At the r2SCAN meta-GGA level, tetragonal K2LiGaF6 (P4/mmm, No. 123) shows a mean atomic volume of 12.7 Å^3/atom. According to r2SCAN meta-GGA, KCuThS3 (Cmcm) has a crystallographic density Dx of 4.75 g cm⁻³, an E_hull (compound itself excluded from the hull) of -28 meV/atom and a cohesive energy Ec of 4.95 eV per atom. According to r2SCAN+D4, AsNTeO7 (P3) has a crystallographic density Dx of 4.03 g cm⁻³. According to r2SCAN meta-GGA, hexagonal BaRh3Zn2 (P6/mmm, No. 191) has an E_form of -0.35 eV per atom. At the Boltzmann equation in PET-MAD, on a structure that the potential relaxed and DFT didn't level, KRhO2 (R-3m) (temperature: 300, grain: 20) shows an average phonon thermal conductivity at 300 K from Boltzmann transport with an ML potential of 35.91 W/m-K, a κL along the highest-κL direction (BTE, MLIP, 300 K) of 47.07 W/m-K, a smallest eigenvalue of κ_lat (ML potential, phonon BTE, T = 300 K) of 13.59 W/m-K, an anisotropy factor κ_lat(max)/κ_lat(min) at T = 300 K from the BTE with MLIP force constants of 3.46, a mean lattice contribution to the thermal conductivity at 300 K with all elements monoisotopic (Boltzmann equation, machine-learnt potential) of 37.32 W/m-K and a mean frequency-normalised phonon linewidth at 300 K from MLIP-based Boltzmann transport of 0.5 %. At the phonons alone in r2SCAN, at 300 K level, Li2AgAl2 (R-3m) shows an electron mean free path λ at 300 K (r2SCAN) of 25.1 nm. At the PBEsol, harmonic level, cubic Ra3BaI8 (Pm-3m, No. 221) shows a lowest zone-centre optic phonon wavenumber calculated with PBEsol (negative when imaginary) of 36 1/cm, a PBEsol wavenumber of the highest mode at q = 0 with no LO-TO correction of 86 1/cm, a minimum phonon wavenumber over wave vectors that double the unit cell (DFT-PBEsol, negative when imaginary) of 20 1/cm, a GGA-PBEsol frequency of the leading phonon instability (negative, 0 if absent) of 0 1/cm, a maximum lattice vibrational frequency at the PBEsol level of 107 1/cm and a ⟨ωph⟩ from PBEsol of 62 1/cm. According to r2SCAN meta-GGA, hexagonal Pd6Sb2As (P-62m, No. 189) has a net magnetization of 0.00 μ_B/atom. At the r2SCAN meta-GGA level, cubic Li2AlGe (F-43m, No. 216) shows a frequency of the highest optical mode at q = 0 neglecting LO–TO splitting of 342 1/cm, a lowest optical phonon frequency of 131 1/cm and an rms vibrational wavenumber of 221 1/cm. According to r2SCAN+rVV10, monoclinic RbNaZrSe3 (C2/c, No. 15) (remark: without LO-TO splitting) has an ω_max(Γ) of 293 1/cm. According to a learned potential, harmonic, on a structure that the potential relaxed and DFT didn't, Ca3B2AsH9 (P21) has a lowest zone-center optical phonon frequency (MLIP, imaginary shown as negative) of 88 1/cm, a highest Γ-point phonon frequency without LO-TO splitting (machine-learning potential) of 2463 1/cm, a lowest phonon frequency at cell-doubling wavevectors from a machine-learning potential (negative if imaginary) of 51 1/cm, a MLIP minimum phonon frequency ω_min (negative if imaginary, otherwise 0) of 0 1/cm, a phonon ω_max (MLIP) of 2468 1/cm and an average phonon frequency from a machine-learning interatomic potential of 888 1/cm. According to r2SCAN meta-GGA, laitakarite (Bi4Se3) has an E_form of -0.30 eV per atom. At the r2SCAN+rVV10 level, tetragonal Cs2ZrH4F2 (I4/mmm, No. 139) shows an E_form of -1.34 eV per atom. At the DD-r2SCANH with spin-orbit coupling level, tetragonal RbB3O5 (P41, No. 76) shows a calculated band-gap energy of 9.15 eV. According to r2SCAN meta-GGA, CaSc2O4 (Fd-3m) has a crystallographic density Dx of 3.46 g cm⁻³, an E_hull (compound itself excluded from the hull) of 25 meV/atom and a cohesive energy Ec of 6.74 eV per atom. Measurements on CaSc2O4 (Pnma) find a density of 3.89 g/cm³. According to r2SCAN+rVV10, NiSi3P4 (P-43m) has a crystallographic density Dx of 3.22 g cm⁻³, an E_hull (compound itself excluded from the hull) of 17 meV/atom and a cohesive energy Ec of 4.48 eV per atom.